DFT results

r2SCAN gives monoclinic SnAlAu in C2/m a minimum Au–Al interatomic distance of 2.61 Å and a minimum Au–Sn interatomic distance of 2.91 Å.
r2SCAN+rVV10 predicts that UO2(H2PO2)2·H2O in P21/c has a U-site Vzz of 101 ×10²¹ V/m² and a U quadrupolar asymmetry parameter ηQ of 0.24.
r2SCAN shifted to the HSE06 gap predicts that triclinic NaNpO₆As in P-1 has a long-wavelength refractive index of 1.72, an ε_inf of 2.97, a refractive index at a wavelength of 589 nm of 1.75, a Δn (long-wavelength limit) of 0.070, a Δn at 589 nm of 0.066 and an Abbe number (νd) of 40.
r2SCAN+rVV10 predicts that monoclinic GaHg₂Br in P2₁/m has a formation energy of -0.23 eV/atom.
r2SCAN predicts that C49 HfSi2 in Cmcm (remark: metallic, and in good metals electrons carry most of the heat) has an electronic thermal conductivity κe at 300 K estimated using the Wiedemann-Franz law of 44 W/(m K), a B/G ratio of 1.34, a longitudinal sound velocity of 5.81 km s⁻¹, a shear-wave speed cs of 3.56 km s⁻¹, an average elastic wave velocity vm of 3.93 km s⁻¹, a Debye characteristic temperature of 462 K and a minimum phonon thermal conductivity of 1.1 W/(m K).
r2SCAN+U+rVV10 gives MnV5Cl12 in C2/m an electron effective mass along the a axis of 2.7 m_0 and an electron effective mass along the b axis of 5.3 m_0.
r2SCAN predicts that triclinic KEuS₂O₈ in P-1 has a minimum S–O interatomic distance of 1.47 Å, a minimum Eu–O interatomic distance of 2.35 Å and a minimum K–O interatomic distance of 2.65 Å.
r2SCAN gives La2Ti3O9 in C2/m a B/G ratio of 2.08, a longitudinal sound velocity of 7.84 km s⁻¹, a shear-wave speed cs of 4.24 km s⁻¹, an average elastic wave velocity vm of 4.74 km s⁻¹, a Debye characteristic temperature of 608 K and a minimum phonon thermal conductivity of 1.7 W/(m K).
r2SCAN+rVV10 gives orthorhombic AuHgCsS₂ in Cmme an electron effective mass for density of states calculations of 0.62 m_0, an effective conduction band density of states (300 K) of 1.2e+19 per cm³, a ΔE to next CB of 0.17 eV, a hole effective mass of 0.81 m_0, a mh* (DOS) of 1.1 m_0 and a VB effective density of states at 300 K of 3.1e+19 per cm³.
r2SCAN shifted to the HSE06 gap + spin-orbit coupling gives monoclinic Pb₂K₂RbF₇ in C2/m a lowest photon energy with direct absorption coefficient α_dir ≥ 1 μm⁻¹ of 4.83 eV, a calculated absorption onset relative to the band gap of 0.15 eV, a lowest photon energy with direct absorption coefficient α_dir ≥ 10 μm⁻¹ of 4.90 eV, an absorption coefficient at 589 nm from direct transitions of 0.00 per μm and a theoretical maximum power conversion efficiency of a 0.5 μm thick solar cell from direct absorption of 0.0 %.
r2SCAN shifted to the HSE06 gap predicts that monoclinic CaCs₃F₇ in Cm has a long-wavelength refractive index of 1.48, an ε_inf of 2.20, a refractive index at a wavelength of 589 nm of 1.51, a Δn (long-wavelength limit) of 0.185, a Δn at 589 nm of 0.233 and an Abbe number (νd) of 15.
r2SCAN+rVV10 predicts that triclinic Bi₂TlCl₇ in P-1 has an average partial charge on thallium by Bader partitioning of 0.80 e, an average partial charge on bismuth by Bader partitioning of 1.76 e and an average partial charge on chlorine by Bader partitioning of -0.62 e.
r2SCAN predicts that Ca3Mg3Zn2 in P-62m has an energy width ΔE of the hyperbolic window of 0.00 eV and an average imaginary part of the interband relative permittivity (800–2500 nm) of 33.
r2SCAN predicts that tetragonal Au₂RhTi in P4/nmm has a real part of the dielectric function at 633 nm of 12 and an optical dielectric constant (imaginary part, 633 nm) of 26.
r2SCAN shifted to the HSE06 gap gives CsLaNb2O7 in P4/mmm a lowest photon energy with direct absorption coefficient α_dir ≥ 1 μm⁻¹ of 4.31 eV, a calculated absorption onset relative to the band gap of 1.24 eV, a lowest photon energy with direct absorption coefficient α_dir ≥ 10 μm⁻¹ of 5.08 eV, an absorption coefficient at 589 nm from direct transitions of 0.00 per μm and a theoretical maximum power conversion efficiency of a 0.5 μm thick solar cell from direct absorption of 0.2 %.
r2SCAN gives Sr2ZnAl7 in P-4m2 an elastic constant C11 of 96.6 GPa, an elastic constant C12 of 37.3 GPa, an elastic constant C13 of 31.5 GPa, an elastic constant C33 of 132 GPa, an elastic constant C44 of 37.0 GPa and an elastic constant C66 of 35.2 GPa.
r2SCAN predicts that Ni2RuInB in P4/mmm has an interband imaginary permittivity ε″ at 0.5 eV of 44, an interband imaginary permittivity ε″ at 0.75 eV of 32, an interband imaginary permittivity ε″ at 1 eV of 27, an interband imaginary permittivity ε″ at 1.25 eV of 32, an interband imaginary permittivity ε″ at 1.5 eV of 30 and an interband imaginary permittivity ε″ at 2 eV of 19.
r2SCAN predicts that monoclinic AlHg₂NaF₈ in C2/m has a calculated band gap of 2.78 eV.
r2SCAN gives K2Zn3RuF12 in R-3m a c-axis hole effective mass of 34 m_0.
r2SCAN+U gives VP2O7 in Fdd2 an electron effective mass for density of states calculations of 13 m_0, an effective conduction band density of states (300 K) of 1.1e+21 per cm³, a separation between the lowest conduction band and the next one of the same spin of 0.10 eV, a mh* (DOS) of 24 m_0, a VB effective density of states at 300 K of 3e+21 per cm³ and a separation of the two highest valence bands in the VBM spin channel of 1.83 eV.
r2SCAN gives tetragonal Ga₂AgNaS₄ in I-4 a formation energy of -0.87 eV/atom.
r2SCAN gives orthorhombic LaBa₂TlO₅ in Cmc2₁ a minimum Tl–O interatomic distance of 2.14 Å, a minimum La–O interatomic distance of 2.35 Å and a minimum Ba–O interatomic distance of 2.67 Å.
r2SCAN gives tetragonal In₂Pt₂TiHfLi₂ in P-4m2 a mean atomic volume of 16.4 A^3/atom.
r2SCAN predicts that orthorhombic Ti₂Ca₃O₇ in Imm2 has a formation energy of -3.37 eV/atom. In experiments on Ti2Ca3O7 (Cmc21), the formation enthalpy is -3950.5 kJ/mol (298 K).
r2SCAN gives triclinic CuBiNa₂F₈ in P-1 a calculated minimum direct band gap with spin-orbit coupling of 0.43 eV.
r2SCAN+rVV10 gives monoclinic C₁₀H₁₈CdN₄O₈ in C2/m an electron occupation of the 2p subshell per nitrogen atom of 3.4, an occupied N 2p band center relative to the valence band maximum of -4.79 eV, an electron occupation of the 1s subshell per hydrogen atom of 0.5, an occupied H 1s band center relative to the valence band maximum of -5.79 eV, an electron occupation of the 4d subshell per cadmium atom of 10 and an occupied Cd 4d band center relative to the valence band maximum of -6.14 eV.
r2SCAN+rVV10 gives tetragonal InSr₄S₅ in I4 a Sr-site Vzz of -1.32 ×10²¹ V/m², a Sr quadrupolar asymmetry parameter ηQ of 0.65, a magnitude of the Sr quadrupole coupling constant of 9.73 MHz, a highest-frequency Sr NQR line of 1.57 MHz, an In-site Vzz of -0.76 ×10²¹ V/m² and an In quadrupolar asymmetry parameter ηQ of 0.00.
r2SCAN+rVV10 predicts that monoclinic Ho₃NTe₃ in P2₁/c has a formation energy of -1.79 eV/atom.
r2SCAN predicts that Na3CuO2 in Ibam has a minimum Cu–O interatomic distance of 1.86 Å and a minimum Na–O interatomic distance of 2.30 Å.
r2SCAN gives orthorhombic Ta₂MnSrN₄ in Cmcm a formation energy of -1.07 eV/atom.
r2SCAN gives monoclinic PuCs₂B₂O₇ in C2/c a VB effective density of states at 300 K of 3e+20 per cm³, a separation of the two highest valence bands in the VBM spin channel of 0.00 eV and a magnitude of the VBM offset between spin channels of 0.44 eV.
r2SCAN predicts that rhombohedral Th₄CeO₁₀ in R-3m has an avg. Bader vol. (Ce) of 15.3 Å3, an avg. Bader vol. (Th) of 17.1 Å3 and an avg. Bader vol. (O) of 13.3 Å3.